Calculated properties

[transition-state theory on rev-vdW-DF2//r²SCAN+rVV10 (no better than guessing on published processes)] clean (0001) surface of ruthenium in comparison with amorphous Ta2O5 bearing 4.7 OH per square nanometer, initial uptake of bis(ethylcyclopentadienyl)ruthenium with no inhibitor, precursor supplied at 10 Pa (remark: this method missed its lab check on sticking probabilities; first steps on ideal surfaces, not a film's selectivity; one patch of a glass that a learned potential made; the slab has a lower form; this approach missed its lab check on selectivity; uptake on Ru(0001) may be too high): log10 of the ratio of the uptake rate on Ru(0001) to that on Ta2O5 at 150 °C = 11.0, log10 of the ratio of the uptake rate on Ru(0001) to that on Ta2O5 at 250 °C = 9.8, log10 of the ratio of the uptake rate on Ru(0001) to that on Ta2O5 at 350 °C = 9.2